DFT results

formula & space group & system & theory & remark & result \\
\hline
Hf2Zr3S10 & C2/m & two-dimensional (2D) nanosheet, 1-layer-thick film & r²SCAN+D3(BJ) & doubtful: differences from other cells or methods may come from unequal k-meshes, smearings or other settings & hole mass (harmonic mean over directions) 0.275 m_e \\
Hf2PtCu & - & (110) surface slab, approximately 9 Å thick & r2SCAN & - & density of states within about 0.2 eV of the Fermi level 0.890 states/eV per atom \\
Y2LuScTa4O16 & C2 & - & SCAN & doubtful: it includes the strain energy of another functional's geometry & energy of formation -3.55 eV per atom \\
MnCoP & Pnma & (010) surface, 3.4 Å film & PBEsol & - & surface energy 2.50 J/m² \\
CoNiSi4 & R-3m & neutral Si_Ni, 24-atom cell, chemical potentials of the pure elements & PBE & doubtful: it includes the strain energy of another functional's geometry & defect formation energy 3.24 eV \\
CoNiSi2 & P21 & (100) surface, 4.5 Å film & PBE & - & work function 4.73 eV \\
BaSrTiO4 & I4mm & (100) surface, 7.9 Å film & PBE & - & electron affinity 1.32 eV \\
Fe3Co(010) & Cmmm & film 5.9 angstroms in thickness & PBEsol & - & surface energy 2.73 J/m² \\